Calculated properties

* FrLiSnF6 (P312): DFT-r2SCAN electron effective mass m* 0.65 m0
* NaNi2Mo2O10H3 (C2/m): r2SCAN+U electron effective mass m* 5.80 m0
* Na5Sm4Si4O16F (I-4): DFT-r2SCAN electron effective mass m* 0.53 m0
* GaSiS3 (P-31m): r2SCAN+rVV10 electron effective mass m* 0.64 m0